Compound & Method & Remark & Result \\
\hline
SiI$_3$OCH(CH$_3$)$_2$(ads) on the mixed Si–Ti termination of C54-TiSi$_2$(131) (unit cell edges a < b < c) & rev-vdW-DF2 & an adsorbate has partly split; some starts fell apart, so it may be short-lived & d_O–Si of the adsorbed species 1.75 Å; largest Si-I bond length inside the adsorbate 3.02 Å \\
SiIOC(CH3)(CHC(CH3)(O)) adsorbed on Ru/Si-terminated CsCl-type RuSi(110) & rev-vdW-DF2 & - & d_O–Si of the adsorbed species 1.76 Å; d_Si–I of the adsorbed species 2.51 Å \\